Crystal & Symmetry & Theory & Remark & E$_{form}$ [eV atom⁻¹] \\
\hline
ScTaO4 & I41md & r²SCAN & - & -3.5 \\
In-Cu-Sn compound In$_2$CuSn & C2/m & r2SCAN+D3(BJ) & doubtful: it includes the strain energy of another functional's geometry & 0.1 \\
gallium aluminum phosphide (Ga$_5$AlP$_6$) & P3m1 & PBEsol & - & -0.4 \\
Mn$_6$SnGeC$_2$ & P4/mmm & PET-OMat-S (machine-learned potential) & - & -0.1 \\